First-principles data

r2SCAN, on the structure from r2SCAN, of the electrons alone, at long wavelengths predicts that alpha-LiBO2 has a refractive index in r2SCAN of 1.583 and a birefringence in r2SCAN of 0.124.